First-principles data

With r2SCAN+rVV10, we obtain for Cs$_4$CeNp$_3$Se$_8$ (cesium cerium neptunium selenide) [R$\bar{3}$m] an average atomic basin volume of cesium from Bader analysis of 38.3 Å^3, an average atomic basin volume of cerium from Bader analysis of 21.6 Å^3, an average atomic basin volume of neptunium from Bader analysis of 22.7 Å^3 and an average atomic basin volume of selenium from Bader analysis of 38.1 Å^3.
Calculations on K$_5$OBr$_2$Cl [Immm] with r2SCAN+rVV10 yield an average atomic basin volume of potassium from Bader analysis of 22.2 Å^3, an average atomic basin volume of oxygen from Bader analysis of 19.2 Å^3, an average atomic basin volume of bromine from Bader analysis of 46.8 Å^3 and an average atomic basin volume of chlorine from Bader analysis of 45.9 Å^3.
With DFT (r2SCAN), we obtain for Ce$_3$CdAlS$_7$ (cerium cadmium aluminum sulfide) [P6$_3$] an average atomic basin volume of cerium from Bader analysis of 20.3 Å^3, an average atomic basin volume of cadmium from Bader analysis of 15.2 Å^3, an average atomic basin volume of aluminum from Bader analysis of 5.0 Å^3 and an average atomic basin volume of sulfur from Bader analysis of 27.9 Å^3.
Calculations on Y$_5$Pd$_4$Zn intermetallic [P4/mmm] with DFT (r2SCAN) yield an average atomic basin volume of yttrium from Bader analysis of 15.9 Å^3, an average atomic basin volume of palladium from Bader analysis of 27.7 Å^3 and an average atomic basin volume of zinc from Bader analysis of 26.2 Å^3.
With DFT (r2SCAN), we obtain for Sr$_3$Zn$_2$In$_2$ intermetallic [C2/m] an average atomic basin volume of strontium from Bader analysis of 22.7 Å^3, an average atomic basin volume of zinc from Bader analysis of 28.6 Å^3 and an average atomic basin volume of indium from Bader analysis of 46.1 Å^3.
Calculations on Bi3SCl7 [P3m1] with r2SCAN+rVV10 yield an average atomic basin volume of bismuth from Bader analysis of 20.9 Å^3, an average atomic basin volume of sulfur from Bader analysis of 31.4 Å^3 and an average atomic basin volume of chlorine from Bader analysis of 33.0 Å^3.
Calculations on alpha-NpNa$_2$O$_4$ with r2SCAN+U yield an average atomic basin volume of sodium from Bader analysis of 8.4 Å^3, an average atomic basin volume of neptunium from Bader analysis of 14.7 Å^3 and an average atomic basin volume of oxygen from Bader analysis of 16.0 Å^3.
With DFT (r2SCAN), we obtain for Fe$_3$PtAs$_4$ (iron platinum arsenide) [Pm] an average atomic basin volume of iron from Bader analysis of 11.0 Å^3, an average atomic basin volume of platinum from Bader analysis of 18.3 Å^3 and an average atomic basin volume of arsenic from Bader analysis of 17.9 Å^3.
Calculations on La$_2$NiRh intermetallic [Amm2] with DFT (r2SCAN) yield an average atomic basin volume of lanthanum from Bader analysis of 23.1 Å^3, an average atomic basin volume of nickel from Bader analysis of 21.3 Å^3 and an average atomic basin volume of rhodium from Bader analysis of 25.4 Å^3.
Calculations on La2Zn4In3Ga [P-4m2] with DFT (r2SCAN) yield an average atomic basin volume of lanthanum from Bader analysis of 24.5 Å^3, an average atomic basin volume of zinc from Bader analysis of 18.9 Å^3, an average atomic basin volume of indium from Bader analysis of 24.9 Å^3 and an average atomic basin volume of gallium from Bader analysis of 21.6 Å^3.
With DFT (r2SCAN), we obtain for UAuSn intermetallic [P6$_3$/mmc] an average atomic basin volume of uranium from Bader analysis of 23.3 Å^3, an average atomic basin volume of gold from Bader analysis of 25.6 Å^3 and an average atomic basin volume of tin from Bader analysis of 24.9 Å^3.
With DFT (r2SCAN), we obtain for Fe2ZrGa [Pmma] an average atomic basin volume of iron from Bader analysis of 13.3 Å^3, an average atomic basin volume of zirconium from Bader analysis of 15.4 Å^3 and an average atomic basin volume of gallium from Bader analysis of 18.9 Å^3.
Calculations on MgAl$_2$Ge$_2$ (magnesium aluminum germanide) [P$\bar{3}$m1] with DFT (r2SCAN) yield an average atomic basin volume of magnesium from Bader analysis of 6.9 Å^3, an average atomic basin volume of aluminum from Bader analysis of 8.5 Å^3 and an average atomic basin volume of germanium from Bader analysis of 37.2 Å^3.
With r2SCAN+rVV10, we obtain for Zn3(TeO3)2Cl2 [C2/m] an average atomic basin volume of zinc from Bader analysis of 10.6 Å^3, an average atomic basin volume of tellurium from Bader analysis of 20.7 Å^3, an average atomic basin volume of chlorine from Bader analysis of 31.8 Å^3 and an average atomic basin volume of oxygen from Bader analysis of 14.0 Å^3.
Calculations on SrFeIrP$_2$ (strontium iron iridium phosphide) [I$\bar{4}$m2] with DFT (r2SCAN) yield an average atomic basin volume of strontium from Bader analysis of 18.5 Å^3, an average atomic basin volume of iron from Bader analysis of 11.5 Å^3, an average atomic basin volume of iridium from Bader analysis of 20.1 Å^3 and an average atomic basin volume of phosphorus from Bader analysis of 20.3 Å^3.
Calculations on CsMnAcBr6 [P-31c] with r2SCAN+U+rVV10 yield an average atomic basin volume of cesium from Bader analysis of 40.4 Å^3, an average atomic basin volume of manganese from Bader analysis of 12.5 Å^3, an average atomic basin volume of actinium from Bader analysis of 25.9 Å^3 and an average atomic basin volume of bromine from Bader analysis of 43.0 Å^3.
With DFT (r2SCAN), we obtain for Ba$_2$Ag$_3$Zn$_4$Sn intermetallic [P$\bar{4}$m2] an average atomic basin volume of barium from Bader analysis of 27.2 Å^3, an average atomic basin volume of silver from Bader analysis of 25.4 Å^3, an average atomic basin volume of zinc from Bader analysis of 19.5 Å^3 and an average atomic basin volume of tin from Bader analysis of 28.9 Å^3.
With DFT (r2SCAN), we obtain for CsHgInF$_6$ (cesium mercury indium fluoride) [Imma] an average atomic basin volume of cesium from Bader analysis of 41.5 Å^3, an average atomic basin volume of mercury from Bader analysis of 19.0 Å^3, an average atomic basin volume of indium from Bader analysis of 11.0 Å^3 and an average atomic basin volume of fluorine from Bader analysis of 16.8 Å^3.
Calculations on LaGaO$_3$ (lanthanum gallium oxide) [Pm$\bar{3}$m] with DFT (r2SCAN) yield an average atomic basin volume of lanthanum from Bader analysis of 17.6 Å^3, an average atomic basin volume of gallium from Bader analysis of 6.3 Å^3 and an average atomic basin volume of oxygen from Bader analysis of 11.5 Å^3.
With DFT (r2SCAN), we obtain for LiBi$_2$RuO$_6$ (lithium bismuth ruthenium oxide) [P2$_1$/c] an average atomic basin volume of lithium from Bader analysis of 3.1 Å^3, an average atomic basin volume of bismuth from Bader analysis of 16.6 Å^3, an average atomic basin volume of ruthenium from Bader analysis of 9.7 Å^3 and an average atomic basin volume of oxygen from Bader analysis of 12.7 Å^3.
Calculations on C$_{20}$H$_{26}$N$_4$O$_6$ [P$\bar{1}$] with r2SCAN+rVV10 yield an average atomic basin volume of carbon from Bader analysis of 8.5 Å^3, an average atomic basin volume of hydrogen from Bader analysis of 5.3 Å^3, an average atomic basin volume of oxygen from Bader analysis of 17.5 Å^3 and an average atomic basin volume of nitrogen from Bader analysis of 15.2 Å^3.
With r2SCAN+U, we obtain for Li$_2$GaVO$_4$ (lithium gallium vanadium oxide) [P$\bar{1}$] an average atomic basin volume of lithium from Bader analysis of 3.0 Å^3, an average atomic basin volume of gallium from Bader analysis of 6.9 Å^3, an average atomic basin volume of vanadium from Bader analysis of 7.7 Å^3 and an average atomic basin volume of oxygen from Bader analysis of 12.8 Å^3.
With r2SCAN+U, we obtain for NaNiCo$_3$O$_8$ (sodium nickel cobalt oxide) [C2/m] an average atomic basin volume of sodium from Bader analysis of 9.4 Å^3, an average atomic basin volume of nickel from Bader analysis of 6.7 Å^3, an average atomic basin volume of cobalt from Bader analysis of 6.9 Å^3 and an average atomic basin volume of oxygen from Bader analysis of 13.3 Å^3.
Calculations on Ti$_6$ZnSe$_2$ (titanium zinc selenide) [P$\bar{6}$2m] with DFT (r2SCAN) yield an average atomic basin volume of titanium from Bader analysis of 12.9 Å^3, an average atomic basin volume of zinc from Bader analysis of 20.1 Å^3 and an average atomic basin volume of selenium from Bader analysis of 23.3 Å^3.